ordered Hf0.4Zr0.6S1.4Se0.6, hafnium-site titanium (Ti_{Hf}) (next to 2 S and 4 Se) in a sheet, 1 in 4 / HSE12s / ionization potential (IP) 6.59 eV
ordered YAs0.5Sb0.5, slab model of the (11-20) surface, about 8 Å thick (on the ordered crystal's own axes) / mBEEF / ionization potential (IP) 3.95 eV
GaSiO3 (P-31m), (11-20) surface, 7.0 Å film / DFT-PBEsol / ionization potential (IP) 7.35 eV
La2Se3 (R-3c), (0001) surface, 9.8 Å film / DFT-PBEsol / ionization potential (IP) 6.74 eV
LiCaAs (P4/nmm), (100) surface, 10.5 Å film / DFT-PBEsol (remark: doubtful: the cell, or its vacuum, may be too small for this result) / ionization potential (IP) 2.88 eV
2H delafossite silver aluminate, (10-10) surface, 5.0 Å film / DFT-r2SCAN / ionization potential (IP) 5.24 eV
HfSSe (P2_1/m, No. 11), ultrathin sheet, 2 layers / HSEsol / ionization potential (IP) 6.36 eV
Cs2Ge3Te5 (C2/m), (010) surface, 4.3 Å film / r²SCAN+rVV10 / ionization potential (IP) 4.39 eV
KGdTe4 (P4/nbm), (100) surface, 10.1 Å film / DFT-HSE06 / ionization potential (IP) 5.09 eV
Ag2SnSe3 (Imm2, No. 44), (010) surface, 6.3 Å film / DFT-r2SCAN / ionization potential (IP) 5.27 eV
NaLuSe2 (R-3m, No. 166), (11-20) surface, 8.0 Å film / DFT-PBEsol / ionization potential (IP) 5.03 eV
PdSe6I2 (P-1, No. 2), ultrathin sheet, 4 layers / HSE06+D3 / ionization potential (IP) 6.17 eV
yttrium(III) telluride (Fddd, No. 70), (001) surface, 6.4 Å film / DFT-r2SCAN / ionization potential (IP) 4.99 eV
ordered In0.6Ga0.4P (Imm2, No. 44), (100) surface, 8.0 Å film / DFT-PBEsol / ionization potential (IP) 5.28 eV
Ga2AlN3 (C2221), (110) surface, 12.7 Å film / DFT-HSE06 / ionization potential (IP) 6.15 eV
CuAl2Se3I (Cm, No. 8), (010) surface, 9.7 Å film / DFT-PBEsol / ionization potential (IP) 5.06 eV